Calculated properties

amorphous SiO2 surface with an OH density of 4.1 nm⁻², reaction O-H* + Ru(EtCp)2 → O-Ru(EtCp)* + EtCpH (Ru(EtCp)2 = bis(ethylcyclopentadienyl)ruthenium) at a full inhibitor layer of hexamethyldisilazane (bound by SiMe3(NHSiMe3) + H* → SiC3H9* + SiC3H11N; 2.8 per nm²), less one molecule per cell,, at a gas pressure of 10 Pa, in a 1.45 nm² simulation cell / transition-state theory on r2SCAN+rVV10 (remark: not checked against measurements; one patch of a glass that a learned potential made; the slab has a lower form; with estimated vibrations) / log10 of the rate constant of desorption of the gaseous product in s⁻¹ (250 °C): 6.4 / log10 of the reaction probability per collision (250 °C): -23.0
amorphous Si3N4 surface with 4.3 NH2 nm⁻² and 4.3 NH nm⁻², reaction [CHO2]* + Ru(tmm)(CO)3 → [CHO2]Ru(tmm)(CO)2* + CO (Ru(tmm)(CO)3 = tricarbonyl(trimethylenemethane)ruthenium) at a full inhibitor layer of HCOOH (bound by HCOOH + NH2* → CHO2* + NH3; 4.3 per nm²), less one molecule per cell,, at a gas pressure of 10 Pa, in a 1.16 nm² simulation cell / transition-state theory on r2SCAN+rVV10 (remark: not checked against measurements; its edge-sharing tetrahedra may be unusually reactive; one patch of a glass that a learned potential made; the slab has a lower form; with estimated vibrations) / log10 of the rate constant of desorption of the gaseous product in s⁻¹ (250 °C): 12.9 / log10 of the reaction probability per collision (250 °C): -14.6